1. InGaZnO₄ with an amorphous structure, O atom (bonded to 2 Ga and 1 Zn at 1.80 to 2.00 Å), quenched sample no. 4, free of defects: LAK on r2SCAN geometries (remark: such values missed their lab check; a learned potential made the glass) quadrupole coupling C_Q of ¹⁷O 5.43 MHz